{"compound": "AlSe", "system": "sheet, -2% biaxial strain in its plane", "method": "DFT (PBEsol)", "VBM depth below vacuum [eV]": 6.00}
{"compound": "ScGeBiTe4", "system": "ultrathin sheet, +1% biaxial strain in its plane", "method": "DFT (r2SCAN)", "remark": "doubtful", "VBM depth below vacuum [eV]": 6.06}
{"compound": "Sb4SSeTe4", "system": "ultrathin sheet, +2% uniaxial strain along a shortest lattice vector, other dimensions held", "method": "revTPSS", "remark": "doubtful", "VBM depth below vacuum [eV]": 5.08}
{"compound": "GeBiSbTe4", "system": "ultrathin sheet", "method": "HSE06@PBE", "VBM depth below vacuum [eV]": 5.20}
{"compound": "In2Sb2STe5", "system": "ultrathin sheet", "method": "DFT (r2SCAN)", "VBM depth below vacuum [eV]": 5.04}
{"compound": "SnInBiTe4", "system": "sheet", "method": "AM05", "remark": "doubtful", "VBM depth below vacuum [eV]": 5.12}
{"compound": "SnGeS3", "system": "ultrathin sheet, +2% biaxial strain in its plane", "method": "SCAN", "VBM depth below vacuum [eV]": 6.09}
{"compound": "Hf4ZrSe10", "system": "sheet, +1.5% biaxial strain in its plane", "method": "DFT (LDA)", "VBM depth below vacuum [eV]": 5.95}
{"compound": "ZrSe2", "system": "ultrathin sheet", "method": "DFT (r2SCAN)", "VBM depth below vacuum [eV]": 6.02}
{"compound": "CdSn5O6", "system": "ultrathin sheet", "method": "DFT (PBEsol)", "remark": "doubtful", "VBM depth below vacuum [eV]": 4.84}
{"compound": "SnS2", "system": "ultrathin sheet, -1.2% biaxial strain in its plane", "method": "DFT (PBEsol)", "VBM depth below vacuum [eV]": 6.63}
{"compound": "PtO2", "system": "ultrathin sheet", "method": "DFT (r2SCAN)", "VBM depth below vacuum [eV]": 7.33}
{"compound": "Ge2SeTe", "system": "ultrathin sheet", "method": "DFT (r2SCAN)", "remark": "doubtful: it relaxed to a cell whose proportions differ from the given one's by over 8%", "VBM depth below vacuum [eV]": 4.52}
{"compound": "Ga2SeS", "system": "ultrathin sheet", "method": "HSE06@PBE", "remark": "doubtful", "VBM depth below vacuum [eV]": 6.35}
{"compound": "Mo2S2SeTe", "system": "sheet, +1.6% biaxial strain in its plane", "method": "DFT (LDA)", "remark": "doubtful", "VBM depth below vacuum [eV]": 5.95}
{"compound": "CdPb5O6", "system": "ultrathin sheet, on the lattice of CdSn5O6", "method": "DFT (LDA)", "remark": "doubtful", "VBM depth below vacuum [eV]": 4.55}
{"compound": "Sn2ZrS6", "system": "ultrathin sheet", "method": "HSEsol", "VBM depth below vacuum [eV]": 7.32}
{"compound": "CuCl2", "system": "sheet, +1.2% uniaxial strain in its plane, at right angles to a shortest lattice vector", "method": "DFT (r2SCAN)", "VBM depth below vacuum [eV]": 7.11}
{"compound": "In2TeSe", "system": "ultrathin sheet", "method": "HLE17", "remark": "doubtful", "VBM depth below vacuum [eV]": 7.21}
{"compound": "Pb2SSe", "system": "sheet, -1.6% biaxial strain in its plane", "method": "DFT (LDA)", "remark": "doubtful", "VBM depth below vacuum [eV]": 4.25}
{"compound": "InF", "system": "sheet", "method": "DFT (LDA)", "VBM depth below vacuum [eV]": 4.78}
{"compound": "SnMgSSe", "system": "sheet, +2.25% biaxial strain in its plane", "method": "WC", "remark": "doubtful", "VBM depth below vacuum [eV]": 5.78}
{"compound": "Pb2SeTe", "system": "ultrathin sheet, on the lattice of Sn2SeTe", "method": "DFT (r2SCAN)", "remark": "doubtful", "VBM depth below vacuum [eV]": 4.36}
{"compound": "Sn2SSe3", "system": "ultrathin sheet", "method": "DFT (PBEsol)", "remark": "doubtful", "VBM depth below vacuum [eV]": 6.11}